Simulation summary

Compound, Symmetry, System, Theory, Remark, Result
C, "Fd-3m, cubic", "boron–aluminum complex (B_C–Al_C), lowest formation energy configuration for each q", r2SCAN meta-GGA, -, "Ω_rel at q = 0 11.0 Å^3; slope of the defect formation energy versus biaxial strain in the (001) plane (tensile positive) for charge state 0 -551 meV/%; lowest slope of formation energy vs. tensile strain among defect orientations, uniaxial stress along [110], charge 0 -333 meV/%; dE_f/dε for uniaxial stress ∥ [110] (ε > 0 in tension, q = 0, max. over orientations) -211 meV/%"
wurtzite GaN, "P63mc, hexagonal", "hydrogen–aluminum complex (H_i–Al_Ga), lowest formation energy configuration for each q", DD-r2SCAN, not checked against measurements, "relaxation volume (charge state -1, electron reservoir at the VBM) 1.7 Å^3; trace of the relaxation volume tensor for q = -1, E_F at the CBM -4.3 Å^3; formation energy shift per percent of tensile biaxial (001) strain, q = -1, at E_F = E_V 32 meV/%; dE_f/dε for uniaxial stress ∥ [100] (ε > 0 in tension, q = -1, E_F = E_VBM, min. over orientations) 3 meV/%; maximum strain derivative of the defect formation energy over orientations, uniaxial tension along [100], charge state -1, Fermi level at the VBM 14 meV/%"
monoclinic ZrO2, "P21/c, monoclinic", "tellurium-for-oxygen substitution (Te_O), lowest formation energy configuration for each q", HSE06 hybrid DFT, not checked against measurements, "Ω_rel at q = 0 12.9 Å^3; slope of the defect formation energy versus biaxial strain in the (001) plane (tensile positive) for charge state 0 -472 meV/%; dE_f/dε (uniaxial stress ∥ [100], tensile ε > 0, q = 0) -69 meV/%"
B2 RuAl, -, silver-for-aluminum substitution (Ag_Al), GGA-PBEsol, not checked against measurements, "defect relaxation volume 4.0 Å^3; formation energy sensitivity to equibiaxial tensile strain in the (001) plane, ∂E_form/∂ε -57 meV/%; ∂E_form/∂ε for [100] uniaxial loading with free lateral relaxation, tensile strain positive -19 meV/%"
4H-SiC, -, "oxygen–phosphorus complex (O_i–P_C), lowest formation energy configuration for each q", r2SCAN meta-GGA, not checked against measurements, "relaxation volume (charge state -1, electron reservoir at the VBM) 22.3 Å^3; trace of the relaxation volume tensor for q = -1, E_F at the CBM 21.9 Å^3; formation energy shift per percent of tensile biaxial (001) strain, q = -1, at E_F = E_V -529 meV/%; dE_f/dε for uniaxial stress ∥ [100] (ε > 0 in tension, q = -1, E_F = E_VBM, min. over orientations) -216 meV/%; maximum strain derivative of the defect formation energy over orientations, uniaxial tension along [100], charge state -1, Fermi level at the VBM -203 meV/%"
Al8Mo3, C2/m, "Mo on Al's site, the 4i Al site whose nearest neighbor is Al at 2.68 Å, cell with β = 101°", r2SCAN meta-GGA, -, point-defect relaxation volume from a 220-site supercell calculation 3.6 Å^3; minimum interatomic distance between the defect atom and Mo 2.58 Å; off-centre displacement of the Mo defect atom from its site 0.34 Å
wurtzite AlN, -, "vacancy–oxygen complex (V_Al–O_N), lowest formation energy configuration for each q", r2SCAN meta-GGA, not checked against measurements, "relaxation volume (charge state -1, electron reservoir at the VBM) 2.3 Å^3; trace of the relaxation volume tensor for q = -1, E_F at the CBM -4.5 Å^3; formation energy shift per percent of tensile biaxial (001) strain, q = -1, at E_F = E_V -163 meV/%; dE_f/dε for uniaxial stress ∥ [100] (ε > 0 in tension, q = -1, E_F = E_VBM, min. over orientations) -77 meV/%; maximum strain derivative of the defect formation energy over orientations, uniaxial tension along [100], charge state -1, Fermi level at the VBM -27 meV/%"
hafnon (HfSiO4), -, "oxygen–hafnium divacancy (V_O–V_Hf), lowest formation energy configuration for each q", DD-r2SCAN, not checked against measurements, "relaxation volume (charge state -3, electron reservoir at the VBM) 8.1 Å^3; trace of the relaxation volume tensor for q = -3, E_F at the CBM -3.5 Å^3"